Simulation summary

Compound & Space group & Case & Theory & Result \\
\hline
ScInGa2O6 & P-3m1 & (10-10) surface, 8.6 Å film & SevenNet-0 (machine-learned potential) & specific surface energy 0.86 J m⁻² \\
Rb$_2$CaH$_4$ & - & slab cut parallel to the (001) plane, thickness ~15 Å, Br replacing the outermost H atoms & DFT-PBEsol & thickness between the outermost atoms 13.12 Å; substituent–host nearest-neighbor distance in the film 2.925 Å \\